Computed values

When the gas-phase dissociative ionization e⁻ + Ru(C6H6)(C4H6) → Ru(C6H6) + 1,3-C4H6⁺ + 2 e⁻ (ligand: butadiene) is calculated with B2GP-PLYP-D3(BJ)//ωB97X-D3(BJ) (remark: not checked against measurements), the reaction threshold energy from thermochemistry at 0 K is 12.71 eV. When a C atom (in C2H3O; bonded to 3 H and C) of reacted acetic acid (split into C2H3O (on Ni and Si) and OH (on Si)) on bare, unpassivated NiSi(010) (space group No. 62, Pnma setting, b shortest) (at a coverage of 0.89/nm²) is calculated with r2SCAN ΔSCF on r2SCAN+rVV10 geometries (remark: not checked against measurements; the thin slab distorts; the surface is metastable, as it has a lower form; other products may be lower), the binding-energy shift ΔEB of the C 1s level from that of C bound to 3 H and one C in gaseous AcOH after addition of the adsorbate-free surface's work function φ is -2.62 eV, the C 1s BE shift due to initial-state effects (reference: C attached to 3 H and one other C in an isolated AcOH molecule, after addition of the work function of the surface without adsorbate) is -0.07 eV and the screening contribution to the C 1s binding energy shift with respect to C bound to 3 H and C in gaseous AcOH (adsorbate-free surface work function added) is -2.55 eV.